1. an O vacancy near the interface of amorphous Al2O3 on amorphous In3GaZn2O8, 3.9 Å into the amorphous In3GaZn2O8 from interface 1, at a site bonded to 1 Ga + 2 In + 1 Zn: r2SCAN (remark: one site in one model; shallow levels aren't counted; the defect moves or rebonds away from this site; a lower structure may be missing) charge state stable throughout the band gap of amorphous In3GaZn2O8 2 e
2. H at the Σ3 (112)[1-10] symmetric tilt grain boundary of bcc W, one segregated atom for every 0.74 nm² of boundary: RPBE (remark: the same calculation in r2SCAN missed its lab check) solute trapping energy at the most stable trap site relative to an interstitial site in bulk W, negative if trapped -0.61 eV
3. N-decorated O vacancy near the interface of amorphous Al2O3 on amorphous InGa3Zn2O8, d_int = 0.7 Å (in a-Al2O3, from interface #1): r2SCAN (remark: one site in one model; shallow levels aren't counted; includes a wider rearrangement of the stack; a charge that is stable in HSE06 wasn't tried in r2SCAN) q(EF = E_VBM), a-InGa3Zn2O8 1 e, equilibrium charge state at EF = EC in a-InGa3Zn2O8 -1 e
4. monoclinic HfO2 [P21/c], N on O's site, on the O site with 4 Hf neighbours at a mean 2.20 Å, net spin 1 μB at charge 0 and 0 μB at charge -1, in a metastable form at charge 0: DD-r2SCAN (remark: one charge is never the lowest (negative U); such values missed their lab check) photoluminescence linewidth at 0 K for recombination of a conduction-band electron with the defect in charge state 0 0.55 eV
5. pristine am-InGaZnO4 surface, Si atom (in C6H18N3Si; bonded to 3 N, and to O of the surface) of reacted SiH(NMe2)3 (split into C6H18N3Si (on O and Zn) and H (on Ga)), coverage = 0.86/nm2: PBEsol ΔSCF on r2SCAN+rVV10 geometries (remark: not checked against measurements; one small patch, and a learned potential made the glass; other products may be lower) core-level Si 2p3/2 binding-energy shift (relative to Si bonded to H and 3 N in gaseous SiH(NMe2)3) 1.22 eV
6. Si(100)-2×1 with the dangling bond of every dimer atom saturated by one Cl, etch step (*Si)2(*SiCl)SiCl + H2O(g) → (*Si)2SiCl(OH) + *SiHCl (H2O breaking the Si-Si dimer bond), in-plane cell area of 1.18 nm²: transition-state theory on rev-vdW-DF2//r2SCAN+rVV10 (remark: r2SCAN+rVV10 missed its lab check on barriers) log₁₀ of the barrier-crossing rate (s⁻¹ per free site) from the gas phase at 25 °C and 1 Torr -16.3, log₁₀ of the barrier-crossing rate (s⁻¹ per free site) from the gas phase at 250 °C and 1 Torr -8.4, log₁₀ of the barrier-crossing rate (s⁻¹ per free site) from the gas phase at 600 °C and 1 Torr -4.1
7. amorphous indium zinc oxide with an atomic In:Zn ratio of 2:1, Zn atom (with a share of the trapped electrons; neighbours O at 1.90, 1.94 and 2.19 Å; nearest metal In at 2.72 Å; 1.76 Å from the defect) at an O vacancy holding one H (charge -1; as H on metal; the missing O was bonded to 3 In and 1 Zn; nearest metals Zn at 1.8 Å, In at 1.8 Å, In at 2.2 Å, Zn at 2.9 Å and In at 3.2 Å): r2SCAN (remark: not checked against measurements; a learned potential made the glass; it may ionize in a larger cell; metals trap two of the electrons, and in HSE06 such forms are almost never as stable as charge +1; without the cell's charged background, about 0.2 eV higher per unit of positive charge; with the core hole its sign may differ) initial-state chemical shift of the Zn 1s binding energy from its mean in the defect-free film 0.70 eV, initial-state ΔBE(Zn 1s) vs. the same atom without the defect 0.85 eV
8. GaAs [F-43m], Sn on As's site at the intrinsic stacking fault on (111), charge -1: r2SCAN (VASP) tin Bader net charge at the nearest site to the fault plane -0.1 e, distance from Sn on the site closest to the fault plane to its nearest Ga neighbor 2.535 angstrom, off-center displacement of Sn at the site closest to the fault plane 0.01 angstrom, QTAIM charge of Sn at a site remote from the fault -0.1 e, shortest nearest-neighbour distance d(Sn–Ga) at a site remote from the fault 2.530 angstrom, off-center displacement of Sn far from the fault 0.00 angstrom
9. monoclinic (P21/c) Hf0.5Zr0.5O2 with Si on 18.8% of the cation sites, stress-free, one quasi-random Hf13Zr13Si6O64 cell: PBEsol (remark: not checked against measurements; the monoclinic phase is strongly distorted) shortest lattice parameter of the pseudocubic cell 5.034 angstrom, intermediate pseudo-cubic cell parameter 5.055 angstrom, longest pseudocubic axis 5.322 angstrom
10. NiSi [Pnma], free-standing (010) slab, 1.17 nm thick,, 7 ML thick: RPBE on rescaled r2SCAN geometries (remark: this method missed its lab check on elements' work functions) Φ 4.63 eV
11. amorphous Si3N4 with 4.3 NH2 and 4.3 NH per nm², reaction N-H* + MoCl5 → N-MoCl4* + HCl at a full inhibitor layer of 2,2,6,6-tetramethyl-3,5-heptanedione (enol) (bound by Hthd + NH2* → C11H19O2* + NH3; 1.7 per nm²), 1.16 nm² cell, gas at 10 Pa: transition-state theory on rev-vdW-DF2//r2SCAN+rVV10 (remark: not checked against measurements; a higher saddle may lie on the way; from a constrained structure, not a true saddle; its edge-sharing tetrahedra may be unusually reactive; its electronic state is in doubt; one patch of a glass that a learned potential made; the by-product is still bonded; the slab has a lower form; with estimated vibrations) log10(r_net / s⁻¹) per site at 250 °C, competing reactions neglected -13.9, log10(r_net / s⁻¹) per site at 400 °C, competing reactions neglected -11.2, log10(r_net / s⁻¹) per site at 550 °C, competing reactions neglected -9.5
12. L12 NbZn3: RPBE + Boltzmann transport with electron-phonon scattering (remark: the same calculation in r2SCAN missed its lab check) electron-phonon resistivity ρe-ph at T = 295 K 12.4 μΩ·cm, phonon-limited electron mean free path at 295 K, calculated as ρλ divided by the phonon-limited resistivity 12.4 nm